Crystal  Case  Method  r(P-H) at the TS, bond formed [angstrom]  Chlorine-hydrogen distance in the transition-state geometry, for the bond that breaks [angstrom]  Lower bound on the imaginary frequency of the first-order saddle point [cm⁻¹]
clean GaP(110) surface  etch step *PH + HCl(g) → Cl (on 1 Ga) + *PH-H (HCl splitting its H-Cl bond; once the site has reacted with 1 HCl), 1.25 nm² surface cell  r²SCAN+rVV10  1.68  1.64  612